Within r2SCAN+U, Cr3Ti3Nb2O16 (space group P1) is found to have a calculated hydrostatic deformation potential of the lowest direct gap (dE/d ln V) of 5.71 eV, a log-log slope of magnetic moment versus volume of 0.14 and a modulus of hydrostatic compression of 119 GPa.
Within r2SCAN + spin-orbit coupling, BaAl2(CO3)2(OH)4·3H2O (space group P-1) is found to have a SOC-corrected r2SCAN band gap of 6.12 eV.
monoclinic KCrO3(IO3) (space group P21/c, #14) was studied in r2SCAN+rVV10, where its average volume of potassium atoms by Bader partitioning equals 18.5 Å^3, its average volume of chromium atoms by Bader partitioning equals 7.3 Å^3, its average volume of iodine atoms by Bader partitioning equals 16.2 Å^3 and its average volume of oxygen atoms by Bader partitioning equals 15.9 Å^3.
Within r2SCAN+rVV10, tetragonal copper cadmium gallium selenide (CuCd2GaSe4) (space group I-42m, #121) is found to have an energy separation between the two highest valence bands of 0.00 eV.
Within r²SCAN, tetragonal calcium nickel indium silicide (Ca2Ni4InSi3) (space group P-4m2, #115) is found to have a PDOS(EF) of calcium 3d orbitals per eV per atom of Ca of 0.43, a PDOS(EF) of nickel 3d orbitals per eV per atom of Ni of 0.59, a PDOS(EF) of indium 5s orbitals per eV per atom of In of 0.048, a PDOS(EF) of indium 5p orbitals per eV per atom of In of 0.46 and a PDOS(EF) of silicon 3p orbitals per eV per atom of Si of 0.49.
Within r²SCAN, HfVIrAl (space group F-43m) is found to have a spontaneous magnetization of 0.55 T.
Within r²SCAN, tetragonal lanthanum iridium tin antimonide (La2Ir4Sn3Sb) (space group P-4m2, #115) is found to have a density of states at the Fermi level of 0.38 per eV per atom.
Within r2SCAN+rVV10, orthorhombic cesium yttrium mercury selenide (CsYHgSe3) (space group Cmcm, #63) is found to have an E_form of -1.5 eV atom⁻¹.
The Mössbauer hyperfine parameters of 121Sb in tetragonal Ba7BiSb2O2 (space group I4/mmm, #139) was studied in r2SCAN+rVV10, where its Sb Mössbauer shift δ (w.r.t. InSb) equals 1.25 mm/s, its Sb quadrupole interaction eQV_zz equals 2.57 mm/s, its Vzz at the Sb nucleus equals -5.85 ×10²¹ V/m² and its (Vxx − Vyy)/Vzz at the Sb site equals 0.00.
ZnP4 (space group P41212) was studied in HSE06, where its calculated band gap equals 1.6 eV.
trigonal YAc3P2N6 (space group P-3m1, #164) was studied in HSE06, where its calculated minimum direct band gap equals 2.26 eV, its calculated fundamental gap including spin–orbit effects equals 2.01 eV and its calculated minimum direct band gap with spin-orbit coupling equals 2.26 eV.
hexagonal barium gold tin arsenide (Ba2Au2SnAs) (space group P-6m2, #187) was studied in r²SCAN, where its imaginary part of the interband dielectric function at 0.5 eV equals 8.9, its imaginary part of the interband dielectric function at 0.75 eV equals 5.3, its imaginary part of the interband dielectric function at 1 eV equals 8.6, its imaginary part of the interband dielectric function at 1.25 eV equals 17, its imaginary part of the interband dielectric function at 1.5 eV equals 18 and its imaginary part of the interband dielectric function at 2 eV equals 11.